DFT results

O7Si2TiY [No. 5], at 600 K
functional: r²SCAN+U
frequency below which heat is carried in 100 nm grains (50%): 91 cm-1
frequency below which heat is carried in 100 nm grains (90%): 378 cm-1

BaZnF4 [Cmc21], holes
functional: r²SCAN + SOC
Seebeck coefficient at 600 K (doping 1e+18 per cm³): 858 μV/K
Seebeck coefficient at 600 K (doping 1e+19 per cm³): 659 μV/K
Seebeck coefficient at 600 K (doping 1e+20 per cm³): 460 μV/K
Seebeck coefficient at 600 K (doping 1e+21 per cm³): 260 μV/K

Li10Zn4O9 [P42/nmc], at 300 K
functional: DFT (r2SCAN)
cubic forces at classical thermal displacements percent of harmonic: 24
four phonon percent of heat carrying phonons scattering: 5
tunnelling percent of conductivity: 12

calcium zinc arsenide (CaZn2As2) [No. 164], electron transport
functional: r²SCAN + SOC
remark: The undoped crystal's own electrons and holes change the coefficient by 10 μV/K or more up to 10¹⁸ per cm³ at 900 K, and the second set's often at heavier doping and lower temperature too. Those values hang on the gap, and on giving electrons and holes the same relaxation time. r2SCAN usually makes a gap too narrow. HSE06 gives these bands a gap of 1.18 eV
Seebeck coefficient at 300 K (doping 1e+18 per cm³): -391 μV/K
Seebeck coefficient at 300 K (doping 1e+19 per cm³): -209 μV/K
Seebeck coefficient at 300 K (doping 1e+20 per cm³): -104 μV/K
Seebeck coefficient at 300 K (doping 1e+21 per cm³): -34 μV/K